Computed values

| Compound | Space group | Case | Theory | Remark | Result |
|---|---|---|---|---|---|
| Sc2ZnAl3 | R-3m | +0.75% biaxial strain in the (0001) plane | r2SCAN-L | - | average DOS within approximately ±0.2 eV of the Fermi level 0.703 states/eV per atom; ΔE vs. the undeformed cell 1.053 meV per atom; half-trace of the in-plane stress tensor (compression negative) 1.639 GPa |
| YScCTe | P-6m2 | on the lattice of YScCSe | DFT (r2SCAN) | - | average DOS within approximately ±0.2 eV of the Fermi level 0.128 states/eV per atom |
| Ru2Al3 | I4/mmm | -2% uniaxial strain along [100] | r2SCAN+rVV10+SOC | - | average DOS within approximately ±0.2 eV of the Fermi level 0.257 states/eV per atom; ΔE vs. the undeformed cell 4.861 meV per atom; uniaxial stress σ (positive in tension) -6.041 GPa |
| Ta5Fe | P4/mmm | - | HSE12s | doubtful: it relaxed to a cell whose proportions differ from the given one's by over 8% | average DOS within approximately ±0.2 eV of the Fermi level 0.808 states/eV per atom; spin polarization near the Fermi level 15.17 %; largest atomic spin magnetic moment 3.556 μB |
| TaMo5 | Cmmm | -1% biaxial strain in the (001) plane | AM05 | - | average DOS within approximately ±0.2 eV of the Fermi level 0.498 states/eV per atom |
| TaVCo2Sb2 | P-4m2 | - | rSCAN | - | average DOS within approximately ±0.2 eV of the Fermi level 0.571 states/eV per atom; spin polarization near the Fermi level 98.26 %; largest atomic spin magnetic moment 2.109 μB |
| CaPtN | P4_2/mmc | +4.5% biaxial strain in the (110) plane | r2SCAN+SOC | - | average DOS within approximately ±0.2 eV of the Fermi level 0.285 states/eV per atom; ΔE vs. the undeformed cell 22.08 meV per atom; half-trace of the in-plane stress tensor (compression negative) 4.406 GPa |
| Sr2SnPbSi | Pm | -1.2% biaxial strain in the (010) plane | DFT-PBEsol | - | average DOS within approximately ±0.2 eV of the Fermi level 0.374 states/eV per atom; ΔE vs. the undeformed cell 2.441 meV per atom; half-trace of the in-plane stress tensor (compression negative) -1.144 GPa |
| Y2Rh4AlGa3 | Amm2 | - | r2SCAN+rVV10 | - | average DOS within approximately ±0.2 eV of the Fermi level 0.470 states/eV per atom |
| Zr3V2Zn | P4/mmm | on the lattice of Zr3Ti2Zn | DFT (r2SCAN) | - | average DOS within approximately ±0.2 eV of the Fermi level 1.551 states/eV per atom |
| Rh5Zn | Cmmm | - | DFT-PBEsol | - | average DOS within approximately ±0.2 eV of the Fermi level 1.310 states/eV per atom; VRH shear modulus G 115.6 GPa; aggregate Young's modulus Y (VRH) 301.4 GPa; VRH Poisson's ratio 0.303; longitudinal sound velocity v_l (polycrystalline) 5.866 km s⁻¹; transverse wave speed c_T in a polycrystalline solid 3.118 km s⁻¹ |
| Al4P3As | R-3m | - | DFT (r2SCAN) | - | average DOS within approximately ±0.2 eV of the Fermi level 0.245 states/eV per atom |